{"formula": "non-crystalline SnO2", "case": "one Ne atom, static geometry at the minimum-energy site of one simulation cell, centre 2.38 Å from the closest atom of the guest-free glass, closest contact Ne···O = 2.49 Å", "xc": "r2SCAN+rVV10", "remark": "a learned potential made the glass", "Bader effective charge of neon [e]": -0.04, "maximum displacement d_max of any glass atom [angstrom]": 0.12, "glass strain energy [eV]": 0.05}